| Formula | Symmetry | Case | Functional | Longest Ge–neighbour distance in the first coordination sphere [angstrom] | out-of-plane strain ε_⊥ for the (100) orientation [%] |
|---|---|---|---|---|---|
| orthorhombic SnGeO4 | Cmmm | -1.2% equibiaxial strain in (100) | DFT-r2SCAN | 1.919 | 0.559 |